Simulation summary

dissociation of adsorbed CCHCHCHC into adsorbed CHCHC and CHC on the Si-terminated Mo₃Si(110) surface / RPBE//rev-vdW-DF2 (remark: not checked against measurements) / ΔEr (each adsorbed species calculated separately): 0.22 eV
*C₂H₄ → *CH₂CH + *H on NbSi₂(101̄2) (Si-terminated) / optB88-vdW//rev-vdW-DF2 (remark: not checked against measurements) / ΔEr (each adsorbed species calculated separately): -0.12 eV
oxygen vacancy (V_O) close to the interface between amorphous SiO₂ and amorphous InGaZnO₄, 1.3 Å into the amorphous InGaZnO4 from interface 1, total charge 0, reaction: the O vacancy + H2 → 2 H on its cations / r2SCAN+rVV10 (remark: one path at one site in one model; not checked against measurements) / EIS relative to neutral site + H₂(g): 0.78 eV / relative energy of the transition state (zero: separated neutral site and H₂ gas molecule): 1.41 eV / EFS relative to neutral site + H₂(g): 0.57 eV
adsorbed TaF₅ on bare Mo(110), adsorbed as the whole molecule, 0.89 per square nanometre / r2SCAN+rVV10 (remark: partly dissociated, with a bond stretched by over 18%) / d_min(Ta_ads-Mo_surf): 2.58 angstrom / d_min(F_ads-Mo_surf): 2.19 angstrom / maximum change in Ta–F bond length upon adsorption: 0.384 angstrom